With DFT (r2SCAN), we obtain for CsInBr2 in Amm2 a density of 4.43 g/cm³, an energy above competing phases of 44 meV/atom and a cohesive energy of 2.80 eV/atom.
With r2SCAN+rVV10, we obtain for KAgF2 in I41/amd a density of 4.70 g/cm³ and a cohesive energy of 3.51 eV/atom.
With DFT (r2SCAN), we obtain for LiLa₄RhO₈ in Cmmm a density of 6.42 g/cm³, an energy above competing phases of 17 meV/atom and a cohesive energy of 6.27 eV/atom.
Calculations on B2 CaTl with DFT (PBE) yield a density of 6.84 g/cm³, an energy above competing phases of -98 meV/atom, a cohesive energy of 2.40 eV/atom and a states at Fermi level of 0.51 per eV per atom.
With DFT (r2SCAN), we obtain for CaGeF₆ in Pna2₁ a density of 3.36 g/cm³ and a cohesive energy of 4.69 eV/atom.
Calculations on Ti₂Nb₃Ni₄Ir₁₁ in P4/mmm with DFT (r2SCAN) yield a density of 16.21 g/cm³, an energy above competing phases of 24 meV/atom, a cohesive energy of 6.90 eV/atom and a states at Fermi level of 0.52 per eV per atom.
With DFT (r2SCAN), we obtain for Mn₂O₂F in Imma a density of 4.86 g/cm³, an energy above competing phases of 50 meV/atom, a cohesive energy of 4.88 eV/atom and a states at Fermi level of 0.21 per eV per atom.
Calculations on NiZr₂NbTe₆ in P6₃22 with DFT (LDA) yield a density of 7.82 g/cm³ and a states at Fermi level of 0.77 per eV per atom.
Calculations on cobalt trifluoride in Pnma with r2SCAN+U yield a density of 3.90 g/cm³. As measured, CoF3 (phase not stated) has a density of 3.88 g/cm³ (hexagonal crystals).
With r2SCAN+rVV10, we obtain for Cs₃FeS₃ in C2/m a density of 3.90 g/cm³, an energy above competing phases of -17 meV/atom and a cohesive energy of 3.58 eV/atom.
With r2SCAN+U, we obtain for FeVO4 in C2221 a density of 2.25 g/cm³ and an energy above competing phases of 60 meV/atom. When FeVO4 (P-1) is measured, the density is 3.6 g/cm³.
With DFT (r2SCAN), we obtain for Mg2Cd2SeS3 in P-4m2 a density of 3.76 g/cm³, an energy above competing phases of 25 meV/atom and a cohesive energy of 3.33 eV/atom.
Calculations on Si₄B₂O₁₁ in I-4m2 with DFT (PBE) yield a density of 1.21 g/cm³, an energy above competing phases of 26 meV/atom and a cohesive energy of 6.47 eV/atom.
With DFT (r2SCAN), we obtain for Mg₃Co₂H₁₂ in P-3 (spin-unpolarized) a density of 2.71 g/cm³ and a cohesive energy of 2.72 eV/atom.
With r2SCAN+rVV10, we obtain for SrBe₃O₄ in P-62c a density of 3.67 g/cm³, an energy above competing phases of -4 meV/atom and a cohesive energy of 6.16 eV/atom.
With DFT (r2SCAN), we obtain for Lu₂Mg₃Sn₃ in P4/mmm a density of 6.27 g/cm³, a cohesive energy of 3.28 eV/atom and a states at Fermi level of 0.43 per eV per atom.